Computed values

| Compound | Space group | System | Theory | Remark | Isotropic ¹³C hyperfine coupling constant [MHz] | Axial component b of the carbon-13 hyperfine tensor (A∥ = a + 2b) [MHz] |
|---|---|---|---|---|---|---|
| 4H-SiC | - | Si_C-Si_C complex, 4H polytype, charge +1, spin 1/2, on the hexagonal site of C and the hexagonal site of C, about Cs symmetry, nucleus: C with 4 Si at 1.81 to 1.91 Å, 3.23 Å from the atom with the most spin | r2SCAN on HSE06 geometries | in a test radical the isotropic part was over 25% off the all-electron value | 2.75 | 2.44 |
| cubic C | Fd-3m | Sn_C-Al_C complex, charge 0, spin 1/2, about Cs symmetry, nucleus: C with 4 C at 1.52 to 1.55 Å, 4.19 Å from the atom with the most spin | r2SCAN on HSE06 geometries | in a test radical the isotropic part was over 25% off the all-electron value | 15.5 | 1.13 |